Calculated properties

r²SCAN shifted to the HSE06 gap predicts that CaPdF₅ (space group Immm) has a RI at 589 nm (along a) of 3.52, a b-axis refractive index at 589 nm of 1.78 and a refractive index for 589 nm light polarised parallel to the c-axis of 1.63.
r²SCAN predicts that Ba2Mg12Ga7 (space group P-3) has a ρλ product along the least favorable axis of 34.4 ×10⁻¹⁶ Ω m².
r²SCAN predicts that zinc metavanadate (space group P3̄1m) has a K/μ of 2.30, a longitudinal acoustic velocity of 7.31 km s⁻¹, a S-wave velocity V_S of 3.84 km s⁻¹, an average speed of sound of 4.29 km s⁻¹, a θ_D of 593 K and a minimal lattice thermal conductivity (k_min) of 1.8 W/m·K.
r²SCAN+rVV10 gives Ag₂PtF₆ (space group R3̄) an electron density-of-states effective mass of 9.7 m0, an effective DOS N_c (T = 300 K) of 7.5e+20 cm⁻³, a gap to the next-higher conduction band of 0.14 eV, a m_h* of 11 m0, a density-of-states mass m_d* for holes of 24 m0 and an effective density of states for holes at T = 300 K of 2.9e+21 cm⁻³.